Calculated properties

Q: What does r2SCAN+rVV10 with HSE06 band edges give for a hexagonal LaCu₂ (0001)/TiO₂ (101) (I4₁/amd) Schottky contact (remark: this method failed a lab check: a barrier's change between two metals on one substrate)?
A: The electron barrier is 0.0355 eV and the hole barrier is 3.56 eV.

Task: estimate the r2SCAN+rVV10 result for the bcc Li (110)/orthorhombic BaAu₂P₄ (011) interface (remark: this method failed a lab check: work of separation).
Answer: work of separation 1.75 J/m²

Q: What does r2SCAN+rVV10 give for Fm-3m PaN(111) on Im-3m W(110), fit 2?
A: The work of separation is 4.42 J/m², the shortest distance across is 2.74 Å and the contact potential is -1.65 eV.

Task: estimate the r2SCAN+rVV10 result for the NiAs-type RhTe (101̄0)/hexagonal Al₅C₃N (0001) interface.
Answer: shortest distance across 2.91 Å and interface dipole 0.598 eV

Q: What does r2SCAN+rVV10 give for the bcc Li (110)/cubic Nb₃Sn (110) interface?
A: The work of separation is 1.98 J/m², the shortest distance across is 2.78 Å and the contact potential is -0.469 eV.

Task: estimate the r2SCAN+rVV10 result for P4/mmm TiAl(101) on I-42d CuGaS2(103).
Answer: shortest distance across 2.35 Å and interface dipole -0.718 eV

Task: estimate the r2SCAN+rVV10 result for the hexagonal SrAg₅ (101̄0)/hexagonal Tm (101̄0) interface.
Answer: work of separation 2.55 J/m², shortest distance across 2.76 Å and contact potential 0.683 eV

Task: estimate the r2SCAN+rVV10 result for Bi(0001) on HfO2(−111) (baddeleyite structure).
Answer: spacing 2.34 Å

Task: estimate the r2SCAN+rVV10 result for the cubic ErSb (100)/rock-salt NiO (100) interface (remark: this method failed a lab check: work of separation).
Answer: work of separation 1.30 J/m²

Task: estimate the r²SCAN result for amorphous Si₀.₉Al₀.₁N₁.₃ in contact with GaN (remark: a learned potential made the glass).
Answer: insulator density 2.79 g/cm³ and insulator's optical permittivity 3.90

Q: What does HSE06+SOC give for the junction between Ga₀.₇₅In₀.₂₅As and In₀.₅Al₀.₅As₀.₈₇₅Sb₀.₁₂₅, (001) orientation, at the in-plane lattice constant of InP?
A: The electron barrier from the first layer into the second is 0.436 eV, the hole barrier from the first layer into the second is 0.160 eV, the theoretical first layer's gap is 0.609 eV and the theoretical second layer's gap is 1.21 eV.

Task: estimate the r2SCAN+rVV10 result for the α-Pt₂Si (101)/eulytite-type Bi₄Ge₃O₁₂ (110) interface, lattice match 2 (remark: this method failed a lab check: work of separation).
Answer: work of separation 1.08 J/m²